| Compound | Space group | Theory | Minimum optical phonon frequency ω<sub>min</sub> at the Γ point (imaginary modes negative) [1/cm] |
|---|---|---|---|
| Pd2Ni6GeSi7 | Pm | MACE-MPA-0 (machine-learned potential) | 91.07 |